{"formula": "monoclinic Sn4Ge4Se5Te3", "sg": "Pm", "case": "two-dimensional (2D) nanosheet, 1 ML", "xc": "rev-vdW-DF2", "formation energy [eV per atom]": -0.21}
{"formula": "monoclinic Sb2Ga2STe5", "sg": "Cm", "xc": "rev-vdW-DF2", "formation energy [eV per atom]": -0.18}
{"formula": "orthorhombic ordered Ca4Mg2.5Zn0.5", "sg": "Cmmm", "xc": "DFT (r2SCAN)", "formation energy [eV per atom]": -0.05}
{"formula": "hexagonal SrIrZn2", "sg": "P63/mmc", "xc": "hybrid DFT (HSE06)", "remark": "doubtful: it includes the strain energy of another functional's geometry", "formation energy [eV per atom]": -0.28}
{"formula": "orthorhombic Mg4HgSeTe4", "sg": "Imm2", "xc": "DFT (PBEsol)", "formation energy [eV per atom]": -0.72}
{"formula": "MgLa2SnO6", "sg": "R-3", "xc": "DFT (r2SCAN)", "formation energy [eV per atom]": -3.12}
{"formula": "Hf4Zr2TiN7", "sg": "R3m", "xc": "DFT (PBEsol)", "formation energy [eV per atom]": -1.89}
{"formula": "trigonal MgY2Rh3", "sg": "P-3m1", "xc": "DFT (PBEsol)", "formation energy [eV per atom]": -0.70}
{"formula": "Mn3FeNi2", "sg": "P4/mmm", "xc": "hybrid DFT (HSE06)", "remark": "doubtful: it includes the strain energy of another functional's geometry", "formation energy [eV per atom]": 0.01}
{"formula": "monoclinic YLuGe2O7", "sg": "C2", "xc": "MACE-MPA-0 (machine-learned potential)", "formation energy [eV per atom]": -2.80}
{"formula": "monoclinic Y3Cu4Si2Ge2", "sg": "Cm", "xc": "SevenNet-0 (machine-learned potential)", "formation energy [eV per atom]": -0.66}
{"formula": "Ba2Ca2Sn2AsP3", "sg": "Cm", "xc": "hybrid DFT (HSE06)", "formation energy [eV per atom]": -0.92}
{"formula": "rhombohedral CsAuF6", "sg": "R-3m", "xc": "DFT (r2SCAN)", "formation energy [eV per atom]": -1.72}
{"formula": "orthorhombic Sc2LiAgHf2Se8", "sg": "Imm2", "xc": "PET-MAD-S 1.6 (machine-learned potential)", "formation energy [eV per atom]": -1.54}
{"formula": "tetragonal Sc2BiO2", "sg": "I4/mmm", "xc": "DFT (r2SCAN)", "formation energy [eV per atom]": -2.79}
{"formula": "tetragonal ScAsS", "sg": "P4/nmm", "xc": "DFT (r2SCAN)", "formation energy [eV per atom]": -1.53}
{"formula": "tetragonal V2MoPd", "sg": "P4/mmm", "xc": "r²SCAN+SOC", "formation energy [eV per atom]": -0.11}
{"formula": "monoclinic ordered Hf0.5Zr0.5Cl4", "sg": "P2", "xc": "rev-vdW-DF2", "formation energy [eV per atom]": -1.99}
{"formula": "monoclinic OsHBrCl5", "sg": "Cm", "xc": "DFT (LDA)", "remark": "doubtful", "formation energy [eV per atom]": -0.84}
{"formula": "LaLu3Cr4C2Si4", "sg": "Amm2", "xc": "hybrid DFT (HSE06)", "formation energy [eV per atom]": -0.23}
{"formula": "trigonal Sn2SiGeTe6", "sg": "P31m", "xc": "rev-vdW-DF2", "formation energy [eV per atom]": -0.14}
{"formula": "PdBr3", "sg": "C2/m", "case": "sheet, 1 layer", "xc": "rVV10", "formation energy [eV per atom]": -0.42}
{"formula": "monoclinic Cd2Ga8P8SeS", "sg": "Pm", "xc": "DFT (r2SCAN)", "formation energy [eV per atom]": -0.54}
{"formula": "hexagonal SrZn2", "sg": "P63/mmc", "xc": "DFT (r2SCAN)", "formation energy [eV per atom]": -0.20}
{"formula": "orthorhombic NbReS2Te2", "sg": "Imm2", "xc": "DFT (PBEsol)", "formation energy [eV per atom]": -0.62}
{"formula": "trigonal HfZr2TiN4", "sg": "P3m1", "xc": "MS1", "remark": "doubtful: it includes the strain energy of another functional's geometry", "formation energy [eV per atom]": -1.68}
{"formula": "hexagonal Nb6FeAs2", "sg": "P-62m", "xc": "hybrid DFT (HSE06)", "remark": "doubtful: it includes the strain energy of another functional's geometry", "formation energy [eV per atom]": -0.34}
{"formula": "Mg4Pt3", "sg": "R-3m", "xc": "DFT (r2SCAN)", "formation energy [eV per atom]": -0.80}
{"formula": "TaSiP", "sg": "P4/nmm", "xc": "DFT (LDA)", "remark": "doubtful: it includes the strain energy of another functional's geometry", "formation energy [eV per atom]": -0.71}
{"formula": "LaAgPb", "sg": "P63mc", "xc": "SOGGA", "remark": "doubtful: it includes the strain energy of another functional's geometry", "formation energy [eV per atom]": -0.50}
{"formula": "TaRu2", "sg": "I41/amd", "xc": "PET-OMat-S (machine-learned potential)", "formation energy [eV per atom]": -0.24}
{"formula": "cubic ordered Fe3Si0.75Ge0.25", "sg": "Pm-3m", "xc": "MS2", "formation energy [eV per atom]": -0.24}